Q: What does DFT-HSE06 give for monoclinic K2PdHg2Cl8 (No. 12)?
A: The avg. NN distance at the K site (10 neighbors) is 3.514 Å.

Q: What does DFT-r2SCAN give for cubic Ca3CoO (No. 221) (remark: doubtful)?
A: The magnetic moment per atom is 0.15 μB/atom.

Task: estimate the optB86b-vdW result for hexagonal VCo7 (No. 187) (remark: doubtful).
Answer: calculated band-gap energy 0.00 eV

Q: What does DFT-r2SCAN give for tetragonal WCr2PtC (No. 123) (lattice parameters set to WCr2PtN values)?
A: The average nearest-neighbor distance is 2.146 Å and the avg. NN distance at the C site (6 neighbors) is 1.987 Å.